DFT results

According to PBEsol on r2SCAN geometries, a lattice Mg atom given an initial recoil energy in MgO (Fm-3m) (bonded to 6 O, 184-atom cell at 0 K, kicked along [0.39 -0.47 -1], 32° from pointing at a bonded neighbour, on a line that passes 1.1 Å from the O atom 1.8 Å ahead, one trajectory after a recoil of 61.6 eV) (remark: not checked against measurements) has an energy stored in the relaxed damage of 9.28 eV.
According to PBEsol on r2SCAN geometries, a recoiling O atom in Al2O3 (corundum structure, bonded to 4 Al, 190-atom cell at 0 K, kicked along [0.96 -1 0.04 0.74], 29° from pointing at a bonded neighbour, on a line that passes 0.8 Å from the O atom 2.6 Å ahead, one trajectory after a recoil of 46.9 eV) (remark: not checked against measurements) has an energy stored in the relaxed damage of 10.60 eV.
At the r2SCAN molecular dynamics level, a lattice Al atom given an initial recoil energy in AlN (P63mc) (wurtzite structure, bonded to 4 N, 192-atom cell at 0 K, kicked about 3° off [11-20], 33° from pointing at a bonded neighbour, on a line that passes 0.2 Å from the Al atom 3.1 Å ahead) (remark: not checked against measurements) shows an energy stored in the relaxed damage (after a recoil of 61.6 eV) of 9.56 eV.
At the r²SCAN level, a lattice Si atom given an initial recoil energy in Si3N4 (β-Si3N4 structure, bonded to 4 N, 182-atom cell at 0 K, kicked about 3° off [-1010], 55° from pointing at a bonded neighbour, on a line that passes 0.9 Å from the N atom 3.2 Å ahead, one trajectory after a recoil of 74 eV) (remark: not checked against measurements) shows an energy stored in the relaxed damage of 16.95 eV.
According to r2SCAN molecular dynamics, a lattice C atom given an initial recoil energy in SiC (F-43m) (bonded to 4 Si, 184-atom cell at 0 K, kicked about 3° off [-1-1-1], 3° from pointing at a bonded neighbour, on a line that passes 0.1 Å from the Si atom 1.9 Å ahead) (remark: not checked against measurements) has an energy stored in the relaxed damage (after a recoil of 46.9 eV) of 14.46 eV and an energy stored in the relaxed damage (after a recoil of 51.4 eV) of 21.74 eV.
At the RPBE on r2SCAN geometries level, a lattice O atom given an initial recoil energy in HfO2 (monoclinic baddeleyite structure, axes a < b < c, β = 99°, bonded to 4 Hf, 192-atom cell at 0 K, kicked about 3° off the line of one of its bonds, towards that neighbour, 3° from pointing at a bonded neighbour, 53° from the c axis, on a line that passes 0.1 Å from the Hf atom 2.1 Å ahead, one trajectory after a recoil of 35.7 eV) (remark: not checked against measurements) shows an energy stored in the relaxed damage of 4.78 eV.